Computed values

| Formula | Space group | Case | Method | Remark | Result |
|---|---|---|---|---|---|
| Al5P2Sb3 | I-4m2 | (100) surface, 8.3 Å film | r²SCAN | - | E_vac − E_CBM 4.13 eV |
| MgSc4Zr | P4/mmm, #123 | - | PBEsol | - | DOS within ~0.4 eV of EF 1.444 states/eV per atom |
| Cu3SbS4 | Pmn2_1, #31 | Ge dopant on a S site (site 3 of 3), 1 in 16 | PBEsol | - | substitution energy 1.16 eV |
| SrZn2In | R3m, #160 | (11-20)-oriented surface, 4.4 Å film | rev-vdW-DF2 | doubtful: it includes the strain energy of another functional's geometry | surface energy σ 0.77 J m-2 |
| In2SbBi | P-4m2, #115 | neutral antisite Sb on the In sublattice, 32-atom cell, from the pure elements | optB88-vdW | doubtful: it includes the strain energy of another functional's geometry | E_form 1.23 eV |
| Ru6IrAg | P4/mmm | Pd substituting for Ag, 1 in 4 | PBEsol | - | DOS within ~0.4 eV of EF 1.132 states/eV per atom |
| MnCo3 | I4/mmm, #139 | - | HSEsol | - | calculated band gap 0.00 eV |
| KInW2O8 | P-3m1 | neutral H interstitial, 36-atom cell, from the pure elements | HSE06 | - | E_form 1.44 eV |
| Sc5Ru4Ga | P4/mmm, #123 | neutral Sc vacancy (site 2 of 3), 40-atom cell | OFR2 | - | DOS within ~0.4 eV of EF 0.775 states/eV per atom |
| HfNb2Mo3 | P4/mmm, #123 | Zr dopant on a Nb site, 1 in 8 | HSE06 | - | DOS within ~0.4 eV of EF 0.952 states/eV per atom |
| strontium orthostannate | Cmce, #64 | Rh dopant on a Sn site, 1 in 4 | MACE-MPA-0 (machine-learned potential) | - | substitution energy 3.25 eV |
| Mn6FeGaN2 | Fm-3m, #225 | neutral antisite Ga on the Fe sublattice, 40-atom cell | HSE12 | - | total magnetic moment per cell 98.04 μB; maximum spin magnetic moment on a single atom 3.635 μB |